DFT results

Compound	Case	Theory	Remark	Result
Cl-covered Si(001)-2×1	reaction H2(g) + Cl* → H* + HCl(g) (exchange with a surface group; the two bonds swap partners) at a surface Si atom, A = 2.36 nm² per surface cell	rev-vdW-DF2//r2SCAN+rVV10	not checked against measurements	activation energy from the adsorbed state 1.94 eV; E_TS − E(separated reactants) 1.90 eV; energy barrier of the reverse surface reaction, from adsorbed products 1.26 eV
α-cristobalite SiO2(101) with 4.9 single silanols per nm²	etch step (*O)2SiF2 + HCl(g) + H2O(g) → (*O)SiClF2 + *OH + H2O(g) (HCl breaking the Si-O back bond, with H2O as the proton's relay; once the site has reacted with 1 HF), 1.63 nm² cell	ωB97M-V//r2SCAN+rVV10 with a CCSD(T) cluster correction	r2SCAN+rVV10 missed its lab check on barriers; a higher saddle may lie on the way; the saddle covers only a later part of the step; the saddle covers only part of the step	activation barrier relative to the initial state 1.09 eV; E_TS − E_separated reactants 0.40 eV; transition-state energy relative to the adsorbed products 0.57 eV